NaCl-type CHf, biaxial ε∥ = +2%, (111) plane by PET-OMAD-S (machine-learned potential) (remark: without LO-TO splitting) -> top optical phonon 382 cm⁻¹
GaGe3InTe6 (R3m) by r2SCAN+rVV10 (remark: without LO-TO splitting) -> top optical phonon 198 cm⁻¹
AgCuCdSiS4 (I-4) by Hartree-Fock (remark: doubtful: it relaxed to a cell whose proportions differ from the given one's by over 8%; without LO-TO splitting) -> top optical phonon 533 cm⁻¹
AsAuLi2 (P6_3/mmc) by HSE06 (remark: without LO-TO splitting) -> top optical phonon 420 cm⁻¹
NbO4Sc (F-43m) by r²SCAN (remark: without LO-TO splitting) -> top optical phonon 983 cm⁻¹
In2SnSi3O11 (P1) by rVV10 (remark: without LO-TO splitting) -> top optical phonon 1053 cm⁻¹
Pd2Tl3 (P-3m1) by optB88-vdW (remark: without LO-TO splitting) -> top optical phonon 136 cm⁻¹
AlNaS2 (R-3m) by AM05 (remark: without LO-TO splitting) -> top optical phonon 436 cm⁻¹
NbNi5 (F-43m), under an applied pressure of 2 GPa by PET-OMat-S (machine-learned potential) (remark: without LO-TO splitting) -> top optical phonon 447 cm⁻¹
rhombohedral GaLaO3, biaxial ε∥ = +1.2%, (0001) plane by r²SCAN (remark: without LO-TO splitting) -> top optical phonon 694 cm⁻¹
YInI4 (C2/m) by rVV10 (remark: without LO-TO splitting) -> top optical phonon 169 cm⁻¹
C4Ta2TiV (P2/m) by PBEsol (remark: without LO-TO splitting) -> top optical phonon 739 cm⁻¹